Computed values

1. intermetallic Pd₂Au₃ (Cmcm, no. 63): r²SCAN modulus of rigidity (G) 40 GPa, modulus of elasticity 110 GPa
2. intermetallic Li₂ScIn₂ (I4/mmm, no. 139): r²SCAN elongation of the equilibrium crystal shape 1, flatness of the minimum-surface-energy crystal shape 1.705, proportion of the equilibrium particle surface occupied by the dominant facet type 42 %, area-weighted mean surface energy from the Wulff construction 0.66 J/m^2, formation energy at a particle size of 5 nm -0.301 eV per atom, sphericity (Wulff construction) 0.87
3. Sr₂AuGe₂ (strontium gold germanide) (C2/m, no. 12), point defect Fᵢ: r²SCAN Eb of one added F atom 5.05 eV, volume occupied by a single inserted F atom 4.0 Å³, change in total magnetic moment of the cell on adding one F atom 0.00 μB
4. Ce₂Co₁₂Si₇ (cerium cobalt silicide) (P6̄, no. 174): r²SCAN modulus of rigidity (G) 82 GPa, modulus of elasticity 214 GPa